Simulation summary

Crystal, System, Theory, Remark, Result
"SiH3-GeH3 + H2SO5 reaction in water (Si–Ge bond oxidation, cluster model of SiGe)", "concerted oxidation pathway, 3 extra explicit waters, 1 mol L⁻¹ pre-associated etchant", PBE0-D3(BJ)/SMD//B3LYP-D4, this method missed its lab check; the change with temperature is unreliable; ωB97M-V's barriers for Ge and SiGe are far above those from measured etch rates, "log10 of the Eyring rate per bond in s⁻¹ (80 °C, 1 mol/L of preassociated etchant) -5.9; log10 of the Eyring rate per bond in s⁻¹ (130 °C, 1 mol/L of preassociated etchant) -4.6"
Ga dangling bond back-bonded to three N atoms near the interface of SiO2 on the polar faces of Al0.25Ga0.75N, "0.6 Å into the Al0.25Ga0.75N from interface 1, the metal face, (0001), of Al0.25Ga0.75N against SiO2, total charge 0, reaction: among the atoms of Ga-H + H′2, a step that breaks Ga-H and H-H and forms Ga-O and H-H", r²SCAN, one path at one site in one model; a more direct path may be much lower; the H2 is bound to the site; the products have a lower arrangement; only H's modes are counted; not checked against measurements, zero-point correction to the forward barrier (with hydrogen) -0.061 eV; zero-point correction to the forward barrier (with deuterium) -0.043 eV; zero-point correction to the reverse barrier (with hydrogen) -0.020 eV; zero-point correction to the reverse barrier (with deuterium) -0.014 eV; zero-point correction to the reaction energy (with hydrogen) -0.041 eV; zero-point correction to the reaction energy (with deuterium) -0.029 eV